YCdSi (space group P-6m2) was studied in r2SCAN meta-GGA, where its magnetization M equals 0.00 μB per atom.
Within r2SCAN meta-GGA, Ca3O12W2Zn3 (space group No. 230) (temperature: 300) is found to have a κL along the highest-κ direction at 300 K (r2SCAN, BTE) of 2.34 W/(m·K), an average lattice thermal conductivity κL at 300 K without isotope scattering (Boltzmann transport equation, r2SCAN) of 2.36 W/(m·K), a four-phonon (4ph) share of scattering among the phonons responsible for heat transport at 300 K from the Peierls–Boltzmann equation in r2SCAN of 6 %, a phonon mean-free-path at a normalised accumulated thermal conductivity of 0.5 at 300 K (Peierls–Boltzmann equation, r²SCAN) of 42.3 nm, a lattice contribution to the thermal conductivity along a at 300 K (Boltzmann transport, r2SCAN functional) of 2.34 W/(m·K) and a phonon thermal conductivity along b at 300 K from r²SCAN Boltzmann transport calculations of 2.34 W/(m·K).
Within r2SCAN+rVV10, BaCl8Pb3 (space group No. 6) is found to have a density of 5.41 g/cc, an energy above the lowest-energy combination of other phases of 4 meV/atom and a cohesive energy Ec of 3.69 eV per atom.
CaNO2Ta (space group No. 9) was studied in HSE06 hybrid DFT, where its calculated energy gap equals 2.38 eV. In experiments on CaNO2Ta (perovskite, Pnma), the band gap is 2.4 eV.
Within r2SCAN meta-GGA, RuIrBe2 (space group Fm-3m) is found to have a formation enthalpy of -0.38 eV per atom.
Cs3Pt2Ge2Br (space group F-43m) was studied in r2SCAN+rVV10, where its magnetization M equals 0.00 μB per atom.
CaLa4O15Ti4 (space group No. 165) was studied in r2SCAN meta-GGA, where its high-frequency dielectric constant ε∞ equals 5.51, its wavenumber of the lowest optical phonon at the Γ point equals 38 cm⁻¹, its highest Γ-point phonon frequency including LO–TO splitting equals 780 cm⁻¹ and its average frequency ω_avg of the polar lattice vibrations equals 98 cm⁻¹.
Within r2SCAN meta-GGA, La2O4Zn (space group No. 139) is found to have a formation enthalpy of -3.02 eV per atom.